CuBr(110), vacancy left by removing a top Cu atom (originally bonded to 3 Br) and 1 Br, 1.78 nm² surface cell by ωB97M-V//r²SCAN+rVV10 (remark: not checked against measurements; the whole slab distorted, so it may not be the real surface) → change in energy once the other metal atoms can change sites 0.13 eV